Calculated properties

At the r2SCAN+rVV10 level, CdZnInSbTe2 (Cc, No. 9) shows a bulk modulus of 45 GPa.

At the DFT-r2SCAN level, PaNb3O6 (R-3, No. 148) shows a bulk modulus of 125 GPa.

At the DFT-r2SCAN level, HfZrN2 (P63/mmc, No. 194) shows a bulk modulus of 269 GPa.

At the DFT-PBEsol level, Ta4IrSi3 (I4/mcm, No. 140) shows a bulk modulus of 235 GPa.

At the r2SCAN+rVV10 level, alpha-anhydrous beryllium sulfate shows a bulk modulus of 39 GPa.

At the DFT-r2SCAN level, CsY6Bi2Te5 (P3m1, No. 156) shows a bulk modulus of 48 GPa.

At the DFT-r2SCAN level, Ti2Ta2C3O (R-3m, No. 166) shows a bulk modulus of 278 GPa.

At the DFT-r2SCAN level, TaZn2Al (P4/mmm, No. 123) shows a bulk modulus of 145 GPa.

At the r2SCAN+U level, Sr3AgCu2O6 (Cmcm, No. 63) shows a bulk modulus of 96 GPa.

According to DFT-r2SCAN, W2MoB6 (Cmcm) has a bulk modulus of 314 GPa.

According to DFT-PBEsol, BaSrZnMoO6 (F-43m, No. 216) has a bulk modulus of 145 GPa.

According to r2SCAN+rVV10, PtAg2H2 (Cmcm) has a bulk modulus of 78 GPa.

At the r2SCAN+rVV10 level, K2NaAl3Sn15 (P1, No. 1) shows a bulk modulus of 41 GPa.

At the DFT-PBEsol level, Sc4Nb5C4N5 (P-3m1, No. 164) shows a bulk modulus of 270 GPa.

At the DFT-PBEsol level, HfZrGa6 (I4mm, No. 107) shows a bulk modulus of 110 GPa.

At the r2SCAN+rVV10 level, K2ZnV2O7 (P42/mnm) shows a bulk modulus of 43 GPa.